Simulation summary

Q: What does rev-vdW-DF2 with HSE06 band edges give for Cd on Li's site in ferroelectric LiTaO3 (space group R3c) (with the pure elements as reservoirs) (remark: not checked against measurements)?
A: The ΔH_f (E_F = E_VBM + E_g/2) is 2.34 eV and the q minimizing the formation energy E_f(q) at E_F = E_g/2 above the VBM is 1 e.

Task: estimate the PBE0-D3(BJ)//ωB97X-D3(BJ) result for the gas-phase electron-impact dissociative ionization e + YCl2(NiPr2) → YCl2⁺ + NiPr2 + 2e (remark: not checked against measurements).
Answer: thermodynamic threshold (T = 0 K) 10.38 eV

Q: What does r²SCAN on HSE06 geometries give for substitutional La on the Hf site paired with substitutional Ta on the Hf site in HfO2 (space group Pca21) (charge -3, spin 1/2, about C1 symmetry, nucleus: O with 4 Hf at 2.13 to 2.26 Å, 3.67 Å from the atom with the most spin) (remark: the electron may be partly the host's own)?
A: The oxygen-17 quadrupole coupling constant (QCC) is -1.69 MHz and the ∫(ρ↑ − ρ↓) dV over the atom's Voronoi cell is 0.021 electrons.

Q: What does r2SCAN meta-GGA give for a Ge vacancy near the SiO2/relaxed Si0.25Ge0.75(001) interface (3.3 Å into the Si0.25Ge0.75 from interface 2, at a site bonded to 3 Ge + 1 Si) (remark: one site in one model; one charge is only metastable; a nearby site is lower; a lower state of another sort isn't counted; the same calculation in HSE06 missed its lab check)?
A: The trap energy E_T − E_V for the +1/0 transition, with respect to the Si0.25Ge0.75 valence band is -0.38 eV, the trap energy E_T − E_V for the 0/-1 transition, with respect to the Si0.25Ge0.75 valence band is -0.03 eV and the trap energy E_T − E_V for the -2/-3 transition, with respect to the Si0.25Ge0.75 valence band is 0.82 eV.

Task: estimate the r2SCAN meta-GGA result for a single interstitial Zn atom in a-HfO2 (charge 0, mean over cells' lowest sites) (remark: a learned potential made the glass; charge or spin leaves the guest in some cells).
Answer: Q_B(Zn) 0.49 e and total magnetisation 0.0 μB

Q: What does LAK on r²SCAN geometries give for an O atom (bonded to 2 In and 2 Zn; 3.03 Å from the defect) at an O vacancy with one H 3.2 Å away (charge -1; as H on metal; the missing O was bonded to 1 In, 1 Ga and 2 Zn; the metals nearest to the vacant site are Ga at 1.5 Å, In at 1.9 Å, Zn at 2.2 Å, In at 3.0 Å and In at 3.6 Å) in a-In–Ga–Zn–O with cation ratio In:Ga:Zn = 2:1:2 (remark: such values missed their lab check; a learned potential made the glass; metals trap two of the electrons, and in HSE06 such forms are almost never as stable as charge +1)?
A: The ¹⁷O quadrupole coupling constant (C_Q) is -2.23 MHz.

Q: What does DFT-LDA give for Al- and H-doped o-ZrO2 (Pca2₁), Al on 3.12% of cation sites and H on 1.56% of anion sites (stress-free, one quasi-random Zr31AlO63H cell, single domain, axis 1 the long one and 3 along the polarization as counted from fluorite) (remark: not checked against measurements)?
A: The elastic stiffness coefficient c44 (Voigt notation) is 86 GPa, the elastic stiffness coefficient c55 (Voigt notation) is 89 GPa and the elastic stiffness coefficient c66 (Voigt notation) is 127 GPa.

Q: What does r²SCAN on HSE06 geometries give for substitutional Fe on the Ga site paired with substitutional P on the N site in hexagonal GaN (charge 0, spin 5/2, about C3v symmetry, nucleus: Ga with 4 N at 1.94 to 1.96 Å, 3.22 Å from the atom with the most spin, mean of 6 alike)?
A: The ⁶⁹Ga quadrupolar coupling constant C_Q is 4.58 MHz and the ∫(ρ↑ − ρ↓) dV over the atom's Voronoi cell is 0.010 electrons.